Calculated properties

DFT (PBE) run on Pt₂Pd₂AlZn₃ (space group Fmm2, no. 42) (remark: doubtful: it includes the strain energy of another functional's geometry) finished: ΔE_mix vs. Pmmm PtPdZn₂ and Pmmm PtPdAl₂ = -17.85 meV/atom